Calculations on the (1 1 0) surface plane of intermetallic Y4Ag3Zn in P4/mmm, no. 123 (5.0 Å thick film) with DFT-PBEsol yield a surface energy of 1.16 J/m2. Calculations on a neutral vacancy on the Pt sublattice (site 1 of 3) in intermetallic MnPt7 in I4/mmm, no. 139 (32-site supercell, μ_Mn at the Mn-rich limit) with PET-OMat-S (machine-learned potential) yield a formation energy of 0.77 eV. With SevenNet-0 (machine-learned potential), we obtain for the (0 1 0) surface plane of lanthanum nickel silicide La3Ni4Si2 in C2/m, no. 12 (8.0 Å thick film) a surface energy of 1.07 J/m2. Calculations on vanadium incorporated on the Ti sublattice (site 4 of 4) in titanium oxide Ti4O7 in P-1, no. 2 (1 of 16 replaced) with HISS yield a net spin moment of the cell of 9 μB and a largest spin moment on one atom of 1.693 μB. With DFT-r2SCAN, we obtain for W substituting for Nb in rock-salt NbC in Fm-3m (1 in 16) a density of states within about 0.4 eV of the Fermi level of 0.356 states/eV per atom. Calculations on intermetallic Rh3Ga2Al2 in R-3m, no. 166 with DFT-HSE06 (remark: doubtful: it includes the strain energy of another functional's geometry) yield a formation energy of -0.98 eV/atom. With MS-PBEl, we obtain for the magnesium silicide Mg2Si in Fm-3m, no. 225 an onset of strong absorption (10 per μm) of 2.353 eV, a reflectance at 589 nm of 44.86 %, a refractive index at 589 nm of 5.057, an extinction coefficient at 589 nm of 0.040 and an extinction coefficient at 193 nm of 2.143. When Mg2Si (Fm-3m) is measured, the refractive index is 3.65. With OFR2, we obtain for the (11-20) surface of Ga4AlPSb4 in R3m (8.5 Å film) (remark: doubtful: it includes the strain energy of another functional's geometry) a surface energy of 0.56 J/m2. Calculations on the (0 1 0) surface plane of potassium mercury telluride K2HgTe2 in C2/m, no. 12 (14.1 Å thick film) with MACE-MPA-0+D3(BJ) (machine-learned potential) yield a surface energy of 0.25 J/m2. With DFT-r2SCAN, we obtain for the gallium aluminum antimonide Ga5Al3Sb8 in Cm, no. 8 a theoretical widest gap near the Fermi level of 0.687 eV and a theoretical gap between filled and empty levels of 0.687 eV. Calculations on a neutral vacancy on the O sublattice (site 3 of 5) in strontium lead titanium oxide SrPb3Ti4O12 in Amm2, no. 38 (vs. pure elements, 40 atoms/cell) with DFT-r2SCAN yield a formation energy of 5.54 eV. Calculations on the (11-20) surface plane of lanthanum scandium oxide LaScO3 in P-6m2, no. 187 (17.8 Å thick film) with DFT-r2SCAN yield a surface energy of 1.71 J/m2. With DFT-PBEsol, we obtain for intermetallic BaY4In5 in P4/mmm, no. 123 a volume of 27.4 Å³/atom. With DFT-HSE06, we obtain for Ba incorporated on the Cs sublattice in Cs2Sb2Al2O7 in P-3m1, no. 164 (1 of 6 replaced) (remark: doubtful: it includes the strain energy of another functional's geometry) a substitution energy of 0.11 eV. With DFT-r2SCAN, we obtain for the strontium calcium copper oxide Sr2CaCu3O6 in C2/m, no. 12 a mean distance from Sr to its 8 nearest neighbours of 2.586 Å and a mean distance from Ca to its 8 nearest neighbours of 2.531 Å. Calculations on intermetallic BaMgAl2 in C2/m, no. 12 with r2SCAN+SOC yield a density of states within about 0.4 eV of the Fermi level of 0.612 states/eV per atom. With DFT-r2SCAN, we obtain for the (0 0 1) surface plane of HfTi2GeO8 in Immm, no. 71 (9.8 Å thick film) a surface energy of 0.92 J/m2. Calculations on Be incorporated on the Ga sublattice (next to 3 As and 1 P) in InGa3PAs3 in P1, no. 1 (1 of 12 replaced) with DFT-HSE06 yield a substitution energy of 1.09 eV. Calculations on Se incorporated on the P sublattice in nickel indium phosphide Ni8In2P in P4/mmm, no. 123 (1 of 4 replaced) with DFT-r2SCAN yield a density of states within about 0.4 eV of the Fermi level of 0.768 states/eV per atom. With rMS-RPBEl, we obtain for a neutral Ta vacancy in TaTi3C4 in Pm-3m (32-atom cell, from the pure elements) (remark: doubtful: it includes the strain energy of another functional's geometry) a formation energy of 7.74 eV. Calculations on the (110) surface of Sc2TiAs3 in I4/mmm (8.0 Å film) with MVS yield a density of states within about 0.2 eV of the Fermi level of 0.341 states/eV per atom. With r2SCAN+SOC, we obtain for the (0 1 0) surface plane of beryllium zinc telluride BeZnTe2 in Cm, no. 8 (4.1 Å thick film) (remark: doubtful: it includes the strain energy of another functional's geometry) a surface energy of 0.28 J/m2. Calculations on Li incorporated on the Ag sublattice (12-fold site) in intermetallic YAg8Al4 in C2/m, no. 12 (1 of 16 replaced) with DFT-HSE06 yield a density of states within about 0.4 eV of the Fermi level of 0.288 states/eV per atom. With EAM (force field), we obtain for intermetallic Fe3Co2Pt4Ni in Pmm2, no. 25 (remark: without LO-TO splitting) a highest zone-center phonon frequency of 260 cm-1.